Q: What does PBEsol on HSE06 geometries give for Si on C's site (charge +1; spin moment 1 μB; 0.4 Å into the 4H-SiC from the interface at the C face (000-1) of 4H-SiC; nearest its centre are Si at 0.0 Å, Si at 2.2 Å and Si at 2.2 Å) in a stack of 4H-SiC slab with SiO₂-covered polar surfaces (remark: atoms' shifts narrowly missed their lab check; one small model of the interface)?
A: The C 1s ΔBE due to the defect (initial state, single atom, r = 3.3 Å from the defect centre) is 0.45 eV.